Simulation summary

[r²SCAN] orthorhombic Hf₄NiN₂ (hafnium nickel nitride) (Cmcm, No. 63): quadrupole coupling size (N) = 0.159 MHz, highest NQR line (N) = 0.158 MHz